DFT results

Crystal  Theory  Remark  Thermochemical threshold at 0 K [eV]
the gas-phase ion-pair formation e⁻ + HfMe(OMe) → Hf(OMe)⁺ + CH3⁻ + e⁻  CCSD(T)//ωB97X-D3(BJ)  not checked against measurements; spin-contaminated  9.02